DFT-r2SCAN predicts that NiFe7 [No. 229] has a site magnetic moment (max.) of 2.88 μB, a magnetization of 2.48 T, an abs((N_↑ − N_↓)/(N_↑ + N_↓)) at EF of 14 % and a magnetic energy difference ΔE = E_other − EFM (lowest-energy other order) of 169 meV per magnetic atom.

RPA, on RPBE's structures predicts that the (11-22) surface of Zr2TiC3 [P-3m1] has a RPA adsorption energy of CO of -3.07 eV.